First-principles data

At the r2SCAN + SOC level, Hg3AsS4Br (P63mc) shows a valence spin splitting of 37 meV and a conduction spin splitting of 0.00 meV.
According to r2SCAN + SOC, CuScS<sub>2</sub> (No. 62) has a valence spin splitting of 0.00 meV, a valence spin splitting coefficient α of 0.00 eV Å, a conduction spin splitting of 0.00 meV and a conduction spin splitting coefficient α of 0.00 eV Å.
According to r2SCAN + SOC, pyrochlore Lu2Ti2O7 (Fd-3m) has a valence spin splitting of 0.00 meV, a valence spin splitting coefficient α of 0.00 eV Å, a conduction spin splitting of 0.00 meV and a conduction spin splitting coefficient α of 0.00 eV Å.
At the r2SCAN + SOC level, iridarsenite (iridium diarsenide) (No. 14) shows a valence spin splitting of 0.00 meV, a valence spin splitting coefficient α of 0.00 eV Å, a conduction spin splitting of 0.00 meV and a conduction spin splitting coefficient α of 0.00 eV Å.
At the r2SCAN + SOC level, CdPd2(PO4)2 (Fddd) shows a valence spin splitting of 0.00 meV, a valence spin splitting coefficient α of 0.00 eV Å, a conduction spin splitting of 0.00 meV and a conduction spin splitting coefficient α of 0.00 eV Å.
According to r2SCAN + SOC, CsBiMgI<sub>6</sub> (No. 149) has a valence spin splitting of 180 meV and a conduction spin splitting of 260 meV.
At the r2SCAN + SOC level, CsRbMgSn (No. 38) shows a valence spin splitting of 0.00 meV, a conduction spin splitting of 7 meV and a conduction spin splitting coefficient α of 0.30 eV Å.
According to r2SCAN + SOC, HgH<sub>2</sub>SCl<sub>2</sub> (No. 36) has a valence spin splitting of 0.00 meV, a valence spin splitting coefficient α of 0.06 eV Å and a conduction spin splitting of 0.00 meV.
At the r2SCAN + SOC level, NH<sub>4</sub>VO<sub>2</sub>(HPO<sub>4</sub>) (No. 29) shows a valence spin splitting of 0.00 meV and a conduction spin splitting of 0.00 meV.
At the r2SCAN + SOC level, Cs2TaClF6 (C2/m) shows a valence spin splitting of 0.00 meV, a valence spin splitting coefficient α of 0.00 eV Å, a conduction split off energy of 0.48 eV, a conduction spin splitting of 0.00 meV and a conduction spin splitting coefficient α of 0.00 eV Å.
At the r2SCAN + SOC level, C14H15BrO (P21) shows a valence spin splitting of 4 meV and a conduction spin splitting of 0.00 meV.
At the r2SCAN + SOC level, C<sub>6</sub>H<sub>4</sub>N<sub>2</sub>O (No. 14) shows a valence spin splitting of 0.00 meV, a valence spin splitting coefficient α of 0.00 eV Å, a conduction spin splitting of 0.00 meV and a conduction spin splitting coefficient α of 0.00 eV Å.
According to r2SCAN + SOC, In4P6N12S (Cm) has a valence spin splitting of 3 meV and a conduction spin splitting of 0.00 meV.
At the r2SCAN + SOC level, SrPt(SO<sub>4</sub>)<sub>2</sub> (No. 12) shows a valence spin splitting of 0.00 meV, a valence spin splitting coefficient α of 0.00 eV Å, a conduction spin splitting of 0.00 meV and a conduction spin splitting coefficient α of 0.00 eV Å.
At the r2SCAN + SOC level, AuGaBrCl<sub>3</sub> (No. 1) shows a valence spin splitting of 15 meV, a conduction spin splitting of 0.00 meV and a conduction spin splitting coefficient α of 0.07 eV Å.
At the r2SCAN + SOC level, K<sub>2</sub>SnSbH (No. 11) shows a valence spin splitting of 0.00 meV, a valence spin splitting coefficient α of 0.00 eV Å, a conduction spin splitting of 0.00 meV and a conduction spin splitting coefficient α of 0.00 eV Å.
At the r2SCAN + SOC level, CaY<sub>4</sub>S<sub>7</sub> (No. 8) shows a valence spin splitting of 0.00 meV and a conduction spin splitting of 0.00 meV.
At the r2SCAN + SOC level, CsRbTlF<sub>3</sub> (No. 11) shows a valence spin splitting of 0.00 meV, a valence spin splitting coefficient α of 0.00 eV Å, a conduction spin splitting of 0.00 meV and a conduction spin splitting coefficient α of 0.00 eV Å.
According to r2SCAN + SOC, Cs2RbBiCl6 (P21/c) has a valence spin splitting of 0.00 meV, a valence spin splitting coefficient α of 0.00 eV Å, a conduction spin splitting of 0.00 meV and a conduction spin splitting coefficient α of 0.00 eV Å.
At the r2SCAN + SOC level, CaAgTeF (No. 129) shows a valence spin splitting of 0.00 meV, a valence spin splitting coefficient α of 0.00 eV Å, a conduction spin splitting of 0.00 meV and a conduction spin splitting coefficient α of 0.00 eV Å.
According to r2SCAN + SOC, KTiIO<sub>6</sub> (No. 149) has a valence spin splitting of 1 meV and a conduction spin splitting of 0.00 meV.
At the r2SCAN + SOC level, RbNiIO<sub>6</sub> (No. 149) shows a valence spin splitting of 62 meV and a conduction spin splitting of 9 meV.
At the r2SCAN + SOC level, YInSeS (No. 187) shows a valence spin splitting of 0.00 meV and a conduction spin splitting of 76 meV.
At the r2SCAN + SOC level, NaAg2AsCl6 (R3) shows a valence spin splitting of 40 meV, a valence spin splitting coefficient α of 0.23 eV Å, a conduction spin splitting of 39 meV and a conduction spin splitting coefficient α of 0.33 eV Å.